DFT results

180° domain boundary on (112̄0) in wurtzite Al₀.₈₃₃B₀.₁₆₇N, armchair-type inversion domain boundary, one disorder realization with 240 sites; r2SCAN+rVV10; a (single domain) 3.027 Å; c_single-domain 4.836 Å
amorphous InGaO_x (In/Ga = 1/1), Ga atom (bonded to 4 O at 1.83 to 1.88 Å), pristine structure from quench run 2; HSE06 on r2SCAN geometries (remark: such values missed their lab check; a learned potential made the glass); nuclear quadrupole coupling constant C_Q of ⁷¹Ga 14.8 MHz
product-side complex on the gas-phase ligand-exchange pathway from ZrF₄ + Al(C₂H₅)₃ to Zr(C₂H₅)F₃ + Al(C₂H₅)₂F, singlet state; ωB97X-D3(BJ); distance between the Al and F atoms that become bonded in the reaction 1.82 Å; Mayer bond order for the aluminum–fluorine bond established in the course of the reaction 0.59
an adlayer of CH3 on W(110), 1.14 nm² cell; RPBE//rev-vdW-DF2; integral adsorption energy per adsorbate at 12.3 nm⁻² (negative if bound) -0.98 eV
a free-standing (111) film of 4 cation layers cut from polar orthorhombic (Pca21) Hf0.5Zr0.5O2, polar axis c, Hf and Zr in alternate planes, 1×2 cell, with 1 × (O²⁻ added on the positive face and O²⁻ taken off on the negative face) per 91 Å² cell; one-shot HSE06 on r2SCAN+rVV10 orbitals and geometries (remark: not checked against measurements); γ_surf (mean of both faces) 1.2 J/m2; relative energy with the bulk monoclinic (P21/c) phase set to zero 507.7 meV per cation; energy of the parent bulk crystal relative to the bulk monoclinic (P21/c) phase 66.1 meV per cation; total-energy difference from the pristine slab per charge pair introduced at the surfaces (negative = stabilizing) -0.248 eV; shift in bulk-based ionization potential from the bare-slab value (averaged over both surfaces) -0.07 eV
the aqueous equilibrium [CoCl(H2O)5]⁺ ⇌ [CoCl(OH)(H2O)3] + H2O + H⁺; ωB97M-V/SMD//B3LYP-D4 with no outer waters and a literature proton hydration energy (remark: this method missed its lab check; the method's mean absolute error on like measurements is 4.1 log units); ionisation constant pKa at 25 °C 8.7; standard reaction free energy ΔG° at 25 °C 49.4 kJ/mol
Ge-substituted θ-CuAl₂(001) (Al-terminated, one Al → Ge, site depth 2.3 Å); BEEF-vdW on rescaled rev-vdW-DF2 geometries (remark: the same calculation in rev-vdW-DF2 missed its lab check on pure metals; reference state: not fully relaxed; reference state: run without spin, though it may be magnetic); E_seg (vs. equivalent site 4.7 Å deep, negative when this site is preferred) 0.03 eV
an isolated pair of neutral Xe and La atoms, lowest electronic state found, spin-unrestricted; scalar-relativistic r2SCAN; S² expectation value at an internuclear distance of 2.4 Å 1.47; S² expectation value at an internuclear distance of 2.6 Å 1.51; S² expectation value at an internuclear distance of 2.8 Å 1.55; S² expectation value at an internuclear distance of 3 Å 3.76; S² expectation value at an internuclear distance of 3.25 Å 3.75; S² expectation value at an internuclear distance of 3.5 Å 3.75
gallium (Ga) (Cmcm); PBEsol (remark: not checked against measurements; the lattice has imaginary phonons at 295 K in one or more functionals); Sharvin conductance per unit area through the (111) plane 1.13 ×10¹⁵ S/m²; ballistic conductance per area, mean over all planes 1.10 ×10¹⁵ S/m²
protonolysis reaction MoO₂Br₂(g) + CH₃OH(g) → MoO₂(CH₃O)Br(g) + HBr(g); transition-state theory with Eckart tunneling on PW6B95-D3(BJ)//ωB97X-D3(BJ) (remark: the same calculation in ωB97M-V missed its lab check on rates); log10 of the high-pressure-limit rate constant (cm³ molecule⁻¹ s⁻¹) at 100 °C -19.8; log10 of the high-pressure-limit rate constant (cm³ molecule⁻¹ s⁻¹) at 200 °C -18.6; log10 of the high-pressure-limit rate constant (cm³ molecule⁻¹ s⁻¹) at 300 °C -17.8; log10 of the high-pressure-limit rate constant (cm³ molecule⁻¹ s⁻¹) at 400 °C -17.2
splitting of chemisorbed HCl into chlorine and hydrogen adatoms on Rh(111) pre-covered by chlorine at 4.0 atoms/nm², in-plane cell area 1.01 nm²; optB88-vdW//rev-vdW-DF2 (remark: the same calculation in rev-vdW-DF2 missed its lab check on clean surfaces' barriers; an adsorbed state may be short-lived; the saddle is mainly another motion than the bond's breaking); activation barrier relative to the adsorbed reactant 0.03 eV
gas-phase reaction SnH3I → SnH2I + H; a collision-limit estimate on ωB97M(2)//PBE0-D3(BJ) (remark: not checked against measurements); log10 k∞ (s⁻¹), upper bound, 200 °C -16.9; log10 k∞ (s⁻¹), upper bound, 300 °C -10.9; log10 k∞ (s⁻¹), upper bound, 400 °C -6.8
Si(100)-(2×1) with two H atoms per dimer, one at each end, C atom (in CH3O; bonded to 3 H and O) of reacted HCHO (turned into CH3O (with H from the slab, on Si)), θ = 0.85 nm⁻²; PBEsol ΔSCF on r2SCAN+rVV10 geometries (remark: not checked against measurements; other products may be lower); C 1s core-level shift (CLS) referenced to C coordinated by 2 H and O in gas-phase HCHO -3.80 eV
single Ir atom on suspended pristine single-layer 1H-MoS₂, 6% biaxial tension applied; HSE06+rVV10 on r2SCAN+rVV10 geometries (remark: the same calculation in r2SCAN+rVV10 missed its lab check); depth of the deepest binding site below the free-atom energy (positive if bound) 5.74 eV; transition-state energy for penetration relative to the free atom -4.06 eV
an isolated pair of neutral B and Cr atoms, lowest electronic state found, spin-unrestricted; scalar-relativistic MP2 (remark: unlike r2SCAN's); number of spin-up minus spin-down electrons with the atoms 0.6 Å apart 1; number of spin-up minus spin-down electrons with the atoms 1.2 Å apart 1; number of spin-up minus spin-down electrons with the atoms 1.3 Å apart 1; number of spin-up minus spin-down electrons with the atoms 1.4 Å apart 1; number of spin-up minus spin-down electrons with the atoms 1.5 Å apart 1
amorphous Si3N4 with 4.3 NH2 and 4.3 NH per nm², reaction [CH3O3S]* + Ru(tmm)(CO)3 → [CH3O3S]Ru(tmm)(CO)2* + CO (Ru(tmm)(CO)3 = tricarbonyl(trimethylenemethane)ruthenium) at a full inhibitor layer of methanesulfonic acid (bound by MeSO3H + NH2* → CH3SO3* + NH3; 3.4 per nm²), 1.16 nm² cell, gas at 10 Pa; transition-state theory on HSE06-D3(BJ)//r2SCAN+rVV10 (remark: not checked against measurements; an unconfirmed saddle; its edge-sharing tetrahedra may be unusually reactive; one patch of a glass that a learned potential made; the slab has a lower form; with estimated vibrations); Ea(from adsorbed state, 250 °C) in the Arrhenius rate law 1.94 eV; log10 of the first-order rate constant for reaction of the adsorbed species, in s⁻¹, at 250 °C -5.2; decadic logarithm of the reverse reaction rate constant, k in s⁻¹, at 250 °C 9.1; log10 of the reactive sticking probability at 250 °C -17.3
InGaZnO₄ (amorphous), O atom (bonded to 3 In and 1 Zn; 3.28 Å from the defect) at an O vacancy holding one H (charge +1; as H on metal; the missing O was bonded to 1 Ga and 3 Zn; nearest metals Zn at 1.8 Å, Zn at 1.9 Å, Zn at 2.6 Å, Ga at 3.0 Å and In at 3.4 Å); LAK on r2SCAN geometries (remark: such values missed their lab check; a learned potential made the glass); nuclear quadrupole coupling constant C_Q of ¹⁷O -2.99 MHz
Ru(101̄0) (clean surface), reaction H2 → H* + H*, A = 0.92 nm² per cell; r2SCAN+rVV10 (remark: not checked against measurements; r2SCAN+rVV10's magnetism here may be an artefact); ΔE_rxn (separated reactants → adsorbed products) -1.25 eV
rutile GeO2 (P42/mnm), F on O's site next to a vacancy of O, in the lowest form on its migration path; DD-r2SCAN (remark: a rival form or path lies close; not checked against measurements); relaxation volume in charge state +1 with the Fermi level at the valence band maximum -1.3 Å^3; relaxation volume (charge state +1, electron reservoir at the CBM) 7.0 Å^3
exchange reaction SiCl₄(g) + SiH₄(g) → SiHCl₃(g) + SiH₃Cl(g); transition-state theory with Eckart tunneling on ωB97M-V//ωB97X-D3(BJ) (remark: not checked against measurements); log10 of the reaction efficiency k/k_coll at 100 °C in the high-pressure limit -30.1; log10 of the reaction efficiency k/k_coll at 200 °C in the high-pressure limit -24.5; log10 of the reaction efficiency k/k_coll at 300 °C in the high-pressure limit -20.9; log10 of the reaction efficiency k/k_coll at 400 °C in the high-pressure limit -18.3
As-doped 4H-SiC (P6₃mc, 3.0×10²¹ cm⁻³, 6.25% of Si sites substituted), neutral dopants periodically arranged on quasi-cubic sites (4 C neighbors, symmetry 3m), undoped lattice constants from r2SCAN, SOC omitted; TASK on r2SCAN geometries (remark: the same calculation in HSE06 missed its lab check; another form is close in energy, and other methods may prefer it); m*_opt (undoped host, rigid bands, same electron concentration) 0.490 m_e; unscreened plasma energy Ep for an equal density of conduction electrons in the frozen band structure of the undoped crystal 2.92 eV
α-quartz silicon dioxide (P3₂21), copper dopant on a silicon site, charge +1, spin 2, about C2 symmetry, nucleus: Si with 4 O at 1.60 to 1.65 Å, 3.08 Å from the atom with the most spin, mean of 2 alike; r2SCAN on HSE06 geometries (remark: a lower, rearranged state exists; the isotropic part lacks core polarization); A_iso(²⁹Si) 4.86 MHz; ²⁹Si anisotropic hyperfine parameter b (with A∥ = a + 2b) -0.42 MHz
reaction Ti(CH3CH(CH3)O)4* + H* → Ti(CH3CH(CH3)O)3* + CH3CH(CH3)OH* on Al-terminated γ-TiAl(110); harmonic transition-state theory on RPBE//rev-vdW-DF2; log10 of the site-normalized forward rate constant in s⁻¹ at unit coverages, 200 °C -2.8; log10 of the site-normalized forward rate constant in s⁻¹ at unit coverages, 300 °C 0.3; log10 of the site-normalized forward rate constant in s⁻¹ at unit coverages, 400 °C 2.5; log10 of the reverse rate constant in s⁻¹ at 300 °C, per site at unit coverages 1.8
amorphous In-Zn oxide (In:Zn = 1:5), Zn atom (bonded to 4 O at 1.93 to 2.05 Å), defect-free, quenched sample 1; HSE06 on r2SCAN geometries (remark: such values missed their lab check; a learned potential made the glass); C_Q (e²qQ/h) of ⁶⁷Zn 19.9 MHz